formula & symmetry & system & method & work function [eV] \\
\hline
Nb2O3F3 & R-3m & (0001) surface & r2SCAN & 5.20 \\
monoclinic Hf5Zr2N2 & C2/m, no. 12 & (4 0 1)-oriented surface & r2SCAN & 3.65 \\
HfCuSi & Pnma & (210) surface & r2SCAN & 4.33 \\
orthorhombic TiW & Cmmm, no. 65 & (1 1 0)-oriented surface & r2SCAN & 4.28 \\
hexagonal VPt3 & P6_3/mmc, no. 194 & (0001)-oriented surface & r2SCAN & 5.30 \\
rhombohedral SrPt2Al & R-3m, no. 166 & (0001)-oriented surface & PBEsol & 1.78 \\
rhombohedral MgAl3 & R-3m, no. 166 & (10-14)-oriented surface & PBEsol & 3.84 \\
cubic PtBe2Al & Fm-3m, no. 225 & (3 1 1)-oriented surface & r2SCAN & 4.49 \\
Mo2SiAs & P-6m2 & (11-24) surface & PBEsol & 4.51 \\
orthorhombic LiYB4 & Cmmm, no. 65 & (2 2 1)-oriented surface & r2SCAN & 3.23 \\
tetragonal TiNi11Be8 & P4/mmm, no. 123 & (1 1 5)-oriented surface, spin polarization neglected & r2SCAN & 5.14 \\
tetragonal MnCu3 & I4/mmm, no. 139 & (1 1 4)-oriented surface & r2SCAN & 4.61 \\
rhombohedral Mg4O & R-3m, no. 166 & (01-18)-oriented surface & r2SCAN & 3.40 \\
tetragonal LiCuSb & P4/nmm, no. 129 & (0 0 1)-oriented surface & r2SCAN & 4.41 \\
MoNiB2 & Pnma & (101) surface, no spin & r2SCAN & 4.58 \\
WC-type zirconium monotelluride & - & (11-20)-oriented surface & r²SCAN+rVV10 & 3.70 \\